Simulation summary

| crystal | space group | case | theory | remark | result |
|---|---|---|---|---|---|
| a-GaZnO (Ga:Zn = 1:5) | - | Ga atom (neighbours O at 1.81, 1.82 and 1.83 Å; H at 1.65 Å; nearest metal Zn at 2.89 Å; 1.65 Å from the defect) at an O vacancy holding two H (charge 0; as two H on metals; the missing O was bonded to 1 Ga and 3 Zn; nearest metals Ga at 1.8 Å, Zn at 2.0 Å, Zn at 2.7 Å, Zn at 2.8 Å and Zn at 3.1 Å) | HSE06 ΔSCF on r2SCAN geometries | not checked against measurements; a learned potential made the glass | Ga 2p chemical shift in binding energy, referenced to the average of all Ga sites in the defect-free film -0.12 eV |
| gas-phase addition of HF to WO2Cl2 to form WO(OH)Cl2F | - | - | transition-state theory with Eckart tunneling on ωB97M-V//ωB97X-D3(BJ) | not checked against measurements; part of the path wasn't followed, so the barrier may be higher; may be far slower at low pressure | decadic logarithm of the reaction rate constant in cm³ per molecule per second at 100 °C in the high-pressure limit -17.1; decadic logarithm of the reaction rate constant in cm³ per molecule per second at 200 °C in the high-pressure limit -16.3; decadic logarithm of the reaction rate constant in cm³ per molecule per second at 300 °C in the high-pressure limit -15.8; decadic logarithm of the reaction rate constant in cm³ per molecule per second at 400 °C in the high-pressure limit -15.4 |
| α-cristobalite SiO2(101) surface with 4.9 single silanol groups per nm² | - | band of the rock of CH3 bonded to C (the higher in wavenumber of 2 such; 2 modes per cell) at the reacting site after the step O-H* + Hf(MeCp)2Me(OMe) → O-Hf(MeCp)2Me* + MeOH, 1.6 nm² cell | rev-vdW-DF2 | such values missed their lab check in r2SCAN+rVV10; the product may have lower forms | harmonic vibrational frequency (intensity-weighted average) 1016 cm^-1 |
| (2×2) phase of fcc-site O on Ir(111) at 1/4 ML coverage | - | Ge atom (bonded to 4 Cl, and to O of the surface) of intact adsorbed GeCl4, coverage 0.98 per nm² | r2SCAN ΔSCF on r2SCAN+rVV10 geometries | its lab check passed, but had no case like this; a 3p hole stands in for the 3d one; at best metastable, as a reacted form is lower | Ge 3d5/2 core-level binding energy (CLBE, Fermi-level reference, aligned to one measured peak) 30.77 eV |
| homogeneous gas-phase protolytic reaction between Al(C2H5)2(CH3O) and CH3OH producing Al(C2H5)(CH3O)2 and C2H6 | - | - | transition-state theory with Eckart tunneling on ωB97M-V//ωB97X-D3(BJ) | this method missed its lab check on rates; overstated, as the saddle lies below the reactants | decadic logarithm of the reaction rate constant in cm³ per molecule per second at 100 °C in the high-pressure limit -12.8; decadic logarithm of the reaction rate constant in cm³ per molecule per second at 200 °C in the high-pressure limit -13.2; decadic logarithm of the reaction rate constant in cm³ per molecule per second at 300 °C in the high-pressure limit -13.5; decadic logarithm of the reaction rate constant in cm³ per molecule per second at 400 °C in the high-pressure limit -13.6 |
| substitutional Cu replacing one Ti atom at a depth of 2.2 Å beneath the TiN(100) surface | - | - | BEEF-vdW on rescaled rev-vdW-DF2 geometries | the same calculation in rev-vdW-DF2 missed its lab check on pure metals | reaction energy ΔE for host + Cu(s) → Cu-substituted host + Ti(s) 4.16 eV; segregation energy ΔE_seg referenced to a like site 4.2 Å beneath the surface (negative values favour this site) -0.36 eV |
| bond cleavage in H2O2* yielding OOH* and H* on the (110) facet of Mo after preadsorption of 2.3 C5H4Et per nm² | - | 1.75 nm² cell | RPBE//rev-vdW-DF2 | only an estimate, as no saddle converged; the clean surface's cell may differ in width; the clean surface's value is doubtful | ETS(covered) − ETS(clean), both relative to the gas phase 0.67 eV |
| the aqueous cleavage of the Zr-N bond of ZrF3-NHZr(OH)3 (a cluster model of the oxidised surface of a nitride of Zr) by HF2⁻ | - | 3 further explicit waters, etchant at 1 mol/L, a path on which the metal first binds the new group | ωB97M-V/SMD//B3LYP-D4 | this method missed its lab check; the metal has fewer neighbors than in many solids, so may react far more easily than its film; the metal may hold too few waters; ωB97M-V's barriers on metals are below measured ones; forms with a further bridge, which can be much lower, were left out | largest free energy barrier at 25 °C measured from the reactants or any preceding minimum 60.7 kJ/mol; log10 of the pseudo-first-order Eyring rate constant per bond in s⁻¹ at 25 °C and 1 mol/L etchant 2.2 |
| gas-phase reaction Ni(PF3)3 → Ni(PF3)2 + PF3 | - | - | a collision-limit estimate on ωB97M(2)//PBE0-D3(BJ) | not checked against measurements | maximum possible log10 k∞ at 200 °C, k∞ in s⁻¹ 0.2; maximum possible log10 k∞ at 300 °C, k∞ in s⁻¹ 3.5; maximum possible log10 k∞ at 400 °C, k∞ in s⁻¹ 5.7 |
| fluorinated monoclinic HfO2(-111) surface (18.3 F/nm²) | - | surface Hf atom (bonded to 3 O and 4 F, and to F of the adsorbate; 2.2 Å below the adsorbate-free surface's top heavy atom) beside intact adsorbed hexafluorobutadiene, coverage 0.76 per nm² | r2SCAN ΔSCF on r2SCAN+rVV10 geometries | its lab check passed, but had no case like this; the surface is metastable, as it has a lower form; its calibration, in a metal, may not carry over; less sure, as electrons probably drifted into a level that the hole pulls down; less sure for a transition metal in a compound | EB(Hf 4f7/2) (adsorbate-free surface E_vac = 0, calibrated to one experimental line) 24.80 eV |
| Al2O3 on In3GaZn2O8 (both amorphous) | - | Al atom (bonded to 5 O at 1.85 to 1.93 Å; 2.3 Å from the defect's centre; 0.7 Å into the amorphous Al2O3 from the interface) at an O vacancy (charge 0; 0.4 Å into the amorphous Al2O3 from the interface) in a stack | HSE06 ΔSCF | atoms' shifts narrowly missed their lab check; one small model of the interface; the frozen core made Al's shifts 12% off in test molecules | ΔEB(Al 2p) referenced to the average line position inside the a-Al2O3 layer without the defect 0.51 eV |
| conversion of [WO2(C2HO4)(C2H2O4)(OH)(H2O)] to [WO2(C2HO4)(C2O4)(H2O)]⁻ in water by H⁺ dissociation coupled with H2O elimination | - | ligand, in any protonation state: oxalate | ωB97M-V/C-PCM//B3LYP-D4 with no outer waters and a literature proton hydration energy | the same calculation in ωB97M-V/SMD missed its lab check | negative base-10 logarithm of the acid dissociation constant at 25 °C -12.7 |
| amorphous Ta2O5 with 4.7 OH per nm² | - | etch step *Ta + *OH + HI(g) → *Ta-I + H2O(g) (HI turning OH into H2O), at a site with one Ta that starts bonded to O at 1.86, O at 1.90, O at 1.93, O at 1.97, O at 2.16 and O at 2.17 Å, 1.27 nm² cell | rev-vdW-DF2//r2SCAN+rVV10 | not checked against measurements; a higher saddle may lie on the way; one patch of a glass that a learned potential made; the saddle covers only a later part of the step; the surface is metastable, as it has a lower form | energy barrier measured from the path's initial state 0.40 eV; transition-state energy relative to the separated reactants -0.34 eV |
| As2Se3 (arsenic(III) selenide) | C2/m | cobalt interstitial (Co_i) | r2SCAN+rVV10 | this charge state isn't settled | minimum Co–As interatomic distance in charge state +2 2.31 Å; minimum Co–As interatomic distance in charge state -1 2.33 Å |
| Al3Ti (titanium trialuminide) | I4/mmm | site-exchange disorder, D022 structure, long-range order parameter 0.89, where 1 is ordered and 0 random, begun with parallel moments | GGA-PBEsol | relaxed without spin | density 3.41 g/cm^3; relative volume difference from the pristine crystal with the same number of sites (uncertain by 0.5 percentage points or more) 0.7 % |
| a 4-layer stack of GaSe in AbbA BccB CaaC BccB stacking | - | sites lettered from the bottom, anions in capitals | rev-vdW-DF2 with spin-orbit coupling | not checked against measurements | layer 1 character of the conduction-band minimum (bottom layer = 1) 22 %; layer 2 character of the conduction-band minimum (bottom layer = 1) 29 %; layer 3 character of the conduction-band minimum (bottom layer = 1) 28 %; layer 4 character of the conduction-band minimum (bottom layer = 1) 20 % |
| 4H-SiC with SiO2 films on its polar faces | - | C atom (bonded to 1 N at 1.57 Å and 3 Si at 1.90 to 1.94 Å; bonded to the added N; 1.4 Å into the 4H-SiC from the interface at the Si face (0001) of 4H-SiC) at a Si dangling bond (backed by three C) with N in place of the Si (charge 0; 1.1 Å into the 4H-SiC from the interface at the Si face (0001) of 4H-SiC) in a stack | HSE06 ΔSCF | atoms' shifts narrowly missed their lab check; one small model of the interface | C 1s core-level shift (CLS) referenced to the same atom in the defect-free cell 1.34 eV |
| BN | F-43m | interstitial In, in the lowest form on its migration path | GGA-PBEsol | not checked against measurements | lowest principal value of the elastic dipole tensor for q = +1, EF = E_VBM (positive = expansive) 49.0 eV; middle eigenvalue of the elastic dipole tensor, charge state +1, EF at the valence band maximum (positive for lattice expansion) 56.2 eV; P1 in the +1 charge state for EF = Ev (elastic dipole principal values ordered P1 ≥ P2 ≥ P3, positive for dilatation of the crystal) 85.0 eV |
| HfZrO4 (hafnium zirconate) | P-1 | cobalt at the hafnium position (Co_Hf), an ordered alloy | DD-RSH-CAM | - | minimum Co–O interatomic distance in charge state -2 2.06 Å; displacement of Co from the lattice site in charge state -2 0.09 Å |
| Sn substituting for Al at the Σ5 (310)[001] symmetric tilt grain boundary in θ-CuAl2 | - | 1.1 solute atoms per nm² | GGA-PBEsol | not checked against measurements; may include another fault beside the boundary | segregation energy from the same sort of site in bulk CuAl2 (negative if bound) at the most stable site -0.25 eV |
| monoclinic zirconium oxide | - | lanthanum at the zirconium position next to chlorine at the oxygen position (La_Zr–Cl_O), charge 0, on the O site with 3 Zr at 2.05 to 2.16 Å, atom: O with 2 Zr at 1.98 to 2.14 Å and 1 La at 2.25 Å, 2.2 Å from the defect | PBEsol ΔSCF on r2SCAN geometries | such values missed their lab check | ΔEB(O 1s) relative to the same site in the perfect lattice -0.26 eV; ΔEB(O 1s) relative to the perfect-crystal O site average -0.48 eV |
| Co diffusion along the coincidence interface of Cu(111) with Al-terminated wurtzite AlN(0001) | - | matched at 13:9 surface cells, rotated by 13.9°, AlN strained by -2.2% and -2.2% | GGA-PBEsol | the same calculation in r2SCAN missed its lab check; an idealized interface | ΔE_seg (reference: most stable solute site in bulk Cu, negative = segregation favored) -0.08 eV |
| subsurface interstitial B under the Si-terminated NbSi2(10-12) surface | - | 1.0 B atoms/nm², most stable site up to 2.15 Å deep | rev-vdW-DF2 | this method missed its lab check on pure metals | absorption energy of B relative to BH3(g) − 3/2 H2(g) (negative = exothermic) -0.97 eV; energy relative to the B adatom 0.21 eV |
| polar orthorhombic (Pca21) HfO2 with Sn on 6.25% of the cation sites | - | (001) film at +2% biaxial strain, one quasi-random Hf30Sn2O64 cell, uniform polarization reversal with oxygen crossing the cation planes, through Pbcm | r2SCAN+rVV10 | - | volume per cation site at the transition state 32.89 Å3; calculated band gap (at the transition state) 4.00 eV |
| Ni(111) (clean surface) | - | ordered monolayer of the alcohol C8H18O (R-OH → RO* + ½ H2, R = octyl), 5.5 molecules per nm², 2 per cell | rev-vdW-DF2 | this kind of calculation missed its lab check; such changes were mostly too negative | work-function modification Δϕ due to the coating -2.22 eV |
| reaction SiH2I2* → SiH2I* + I* on Si-terminated PtSi(011) (axes b < a < c) precovered with 4.4 PF3 per nm² | - | 1.58 nm² cell | rev-vdW-DF2 | the layer has a lower arrangement that the search missed; the surface itself rearranges; the layer rearranges into a higher form than its reference, and a lower one may exist; the search may have missed a lower arrangement of the layer | stretched Si-I bond length in the TS geometry (bond breaking) 2.70 Å; rigid-slab imaginary frequency at the first-order saddle point, given as a positive number 97 cm^-1; net QTAIM charge on the adsorbate in the transition state 0.18 e; ΔZPE‡ (forward) -0.03 eV |
| beta-Ga2O3 | C2/m | P on O's site, charge +1, at a 3-fold site of O, Cs symmetry, atom: the defect's P, with 1 O and 3 Ga as neighbours | r²SCAN | - | single-atom spring constant k_max along the stiffest direction with all other atoms clamped 26.9 eV/Å²; on-site IFC (intermediate axis, other atoms fixed) 23.3 eV/Å²; smallest eigenvalue of the on-site force-constant matrix with all other atoms held fixed 23.1 eV/Å² |
| a-InGaO (In:Ga = 1:2) | - | O atom (neighbours Ga at 1.91 Å (which has 4 O), Ga at 1.93 Å (5 O), In at 2.05 Å (5 O); 1.44 Å from the defect) at an O vacancy (charge +2; the missing O was bonded to 1 In and 2 Ga; nearest metals Ga at 1.7 Å, Ga at 2.0 Å, In at 2.5 Å, Ga at 3.0 Å and Ga at 3.0 Å) | HSE06 ΔSCF on r2SCAN geometries | not checked against measurements; a learned potential made the glass; without the cell's charged background, about 0.2 eV higher per unit of positive charge | O 1s chemical shift in binding energy, referenced to the average of all O sites in the defect-free film 0.58 eV |
| ZrSiO4 (zirconium orthosilicate) | I41/amd | zirconium vacancy (V_Zr), net spin 1 μB at charge -3 and 0 μB at charge -4 | r²SCAN | one charge is never the lowest (negative U); such values missed their lab check | energy released on relaxing charge state -3 from the equilibrium geometry of charge state -4 to its own 0.51 eV; S (q = -3, from the q = -4 geometry) 9.6; accepting-mode phonon energy ħΩ for charge state -3, along the -3/-4 configuration coordinate 33 meV; energy released on relaxing charge state -4 from the equilibrium geometry of charge state -3 to its own 0.84 eV; S (q = -4, from the q = -3 geometry) 16; accepting-mode phonon energy ħΩ for charge state -4, along the -3/-4 configuration coordinate 42 meV |
| SiH3SiH2SiH2 adsorbed on the mixed cobalt/silicon-terminated (100) face of CoSi already covered with 3.4 CO species per square nanometer | - | 1.17 nm² cell | RPBE//rev-vdW-DF2 | the same calculation in rev-vdW-DF2 missed its lab check on clean surfaces; an adsorbate has partly split | reaction energy of formation from gaseous SiH4 and gaseous H2 -1.23 eV |
| In dangling bond (backed by two P and one O) with Si in place of the In near the interface of HfO2 on In-terminated InP(001) | - | 1.0 Å into the InP from interface 2, the lower cation-terminated (001) face of InP against HfO2 | HSE | one site in one model; one charge is only metastable; this method missed its lab check | Fermi level position above the InP VBM where the stable charge state changes between +2 and 0 1.65 eV |
| gas-phase dissociative ionization e⁻ + WCl5(OtBu) → WCl5 + OtBu⁺ (rearranged) + 2 e⁻ | - | - | B2GP-PLYP-D3(BJ)//ωB97X-D3(BJ) | not checked against measurements | thermochemical threshold Eth(0 K) 9.20 eV |